trigonal MoMnGaC(11$\bar{2}$0) in P$\bar{3}$m1, #164, film thickness 7.4 Å by r²SCAN+rVV10 => density of states within about 0.2 eV of the Fermi level 0.519 states/eV per atom, spin polarisation near the Fermi level -2.35 %, largest spin moment on one atom 3.168 μB